Simulation summary

formula, symmetry, system, theory, remark, result, experimental value
BiZn6IO8F8, P2/m, (20-1) surface, band alignment in G0W0 (on r2SCAN's bands), -, E_vac − E_VBM at the G0W0 level 9.71 eV; one-shot GW electron affinity at the most stable facet 6.62 eV, -
Mg9CdZn10O20, Pm, (001) surface, band alignment in G0W0 (on r2SCAN's bands), -, E_vac − E_VBM at the G0W0 level 8.11 eV; one-shot GW electron affinity at the most stable facet 3.93 eV, -
K2BaO2, P-3m1, (01-12) surface, band alignment in G0W0 (on r2SCAN's bands), -, E_vac − E_VBM at the G0W0 level 3.96 eV; electron affinity from one-shot GW -0.26 eV, -
CsNbSBr4, C2, (100) surface, band alignment in G0W0 (on r2SCAN's bands), -, E_vac − E_VBM at the G0W0 level 8.16 eV; one-shot GW electron affinity at the most stable facet 4.79 eV, -
ScSbO4, Pnc2, (110) surface, band alignment in G0W0 (on r2SCAN's bands), a learned potential puts a cut that couldn't be used 0.38 J/m² lower, E_vac − E_VBM at the G0W0 level 8.30 eV; electron affinity from one-shot GW 3.46 eV, -
LiPtAsS2, P21, "(001) surface, against: InP", band alignment in G0W0 (on r2SCAN's bands), about 0.8 eV less on a face of like energy, E_vac − E_VBM at the G0W0 level 6.68 eV; electron affinity from one-shot GW 4.12 eV; G0W0 hole injection barrier from InP at the lowest-energy surface 0.69 eV, -
Cs3Li2AlAs2Te, Cmme, (001) surface, band alignment in G0W0 (on r2SCAN's bands), -, E_vac − E_VBM at the G0W0 level 2.55 eV; one-shot GW electron affinity at the most stable facet -0.24 eV, -
Cs2LiGaAs2, Ibam, (010) surface, band alignment in G0W0 (on r2SCAN's bands), -, E_vac − E_VBM at the G0W0 level 2.30 eV; one-shot GW electron affinity at the most stable facet 0.19 eV, -
Ba2Sr2O(O2)3, Pmma, (010) surface, band alignment in G0W0 (on r2SCAN's bands), from the mean of two faces 0.8 eV apart, E_vac − E_VBM at the G0W0 level 4.97 eV; electron affinity from one-shot GW -0.44 eV, -
Ga2O3, R-3m, (0001) surface, band alignment in G0W0 (on r2SCAN's bands), -, E_vac − E_VBM at the G0W0 level 10.00 eV; one-shot GW electron affinity at the most stable facet 6.85 eV, Ga2O3 (C2/m): electron affinity = 4 eV
KBa2AsO, Pnma, (121) surface, band alignment in G0W0 (on r2SCAN's bands), about 0.3 eV less on a face of like energy, E_vac − E_VBM at the G0W0 level 2.73 eV; electron affinity from one-shot GW 0.89 eV, -
Tm2OS2, P21/c, (10-2) surface, band alignment in G0W0 (on r2SCAN's bands), 4f levels left out, "E_vac − E_VBM at the G0W0 level 6.84 eV; electron affinity from one-shot GW 2.60 eV; G0W0 valence band offset (hole barrier) from rutile TiO2 -1.32 eV; G_0W_0 min(CBO, VBO) vs. rutile TiO2 -1.32 eV; G0W0 electron injection barrier from rutile TiO2 at the most stable face 2.17 eV", -
β-GaS, P63/mmc, (0001) surface, band alignment in G0W0 (on r2SCAN's bands), -, E_vac − E_VBM at the G0W0 level 6.72 eV; one-shot GW electron affinity at the most stable facet 3.95 eV, GaS (P63/mmc): ionisation energy = 6.5 eV
CaHg3Cd3O6(OH)Cl, C2/m, (001) surface, band alignment in G0W0 (on r2SCAN's bands), the crystal distorts in a learned potential, E_vac − E_VBM at the G0W0 level 9.13 eV; one-shot GW electron affinity at the most stable facet 6.54 eV, -
Cd5(SH)S4Cl, Pmn2_1, (010) surface, band alignment in G0W0 (on r2SCAN's bands), -, E_vac − E_VBM at the G0W0 level 8.63 eV; electron affinity from one-shot GW 5.99 eV, -
WMoO6, P2_1, (001) surface, band alignment in G0W0 (on r2SCAN's bands), -, E_vac − E_VBM at the G0W0 level 9.14 eV; electron affinity from one-shot GW 5.86 eV, -
Ta4V2Re4O29, R32, (0001) surface, band alignment in G0W0 (on r2SCAN's bands), the crystal distorts in a learned potential, E_vac − E_VBM at the G0W0 level 9.79 eV; one-shot GW electron affinity at the most stable facet 7.58 eV, -
K2Pb2Te3, C2/c, (010) surface, band alignment in G0W0 (on r2SCAN's bands), about 1.2 eV less on a face of like energy, E_vac − E_VBM at the G0W0 level 4.87 eV; electron affinity from one-shot GW 3.43 eV; OER overpotential χ(O₂) supplied by the G₀W₀ valence band edge at pH 7 -0.39 eV; limiting overpotential available for splitting neutral water at the most stable facet from one-shot GW -0.39 eV, -
In2(O2)F4, C2/m, (001) surface, band alignment in G0W0 (on r2SCAN's bands), -, E_vac − E_VBM at the G0W0 level 9.34 eV; electron affinity from one-shot GW 4.48 eV, -
LiGeSeS, P2_1/c, "(100) surface, against: water", band alignment in G0W0 (on r2SCAN's bands), -, E_vac − E_VBM at the G0W0 level 6.16 eV; electron affinity from one-shot GW 3.15 eV; G0W0 driving force for photocatalytic hydrogen evolution at pH 7 0.87 eV; OER overpotential χ(O₂) supplied by the G₀W₀ valence band edge at pH 7 0.90 eV; limiting overpotential available for splitting neutral water at the most stable facet from one-shot GW 0.87 eV, -
Ag2MgSiSe3S, Cm, (001) surface, band alignment in G0W0 (on r2SCAN's bands), -, E_vac − E_VBM at the G0W0 level 6.00 eV; one-shot GW electron affinity at the most stable facet 3.76 eV, -
niobia (Nb2O5), Pbam, (110) surface, band alignment in G0W0 (on r2SCAN's bands), about 0.8 eV more on a face of like energy, E_vac − E_VBM at the G0W0 level 7.39 eV; one-shot GW electron affinity at the most stable facet 4.43 eV, "Nb2O5 (phase not stated): ionisation energy = 7.79 eV, electron affinity = 4.25 eV"
In2Ga2O3(AsO4)2, P321, (0001) surface, band alignment in G0W0 (on r2SCAN's bands), -, E_vac − E_VBM at the G0W0 level 11.12 eV; one-shot GW electron affinity at the most stable facet 7.60 eV, -
Cd4(NO3)F7, C2/m, (001) surface, band alignment in G0W0 (on r2SCAN's bands), -, E_vac − E_VBM at the G0W0 level 10.25 eV; electron affinity from one-shot GW 5.93 eV, -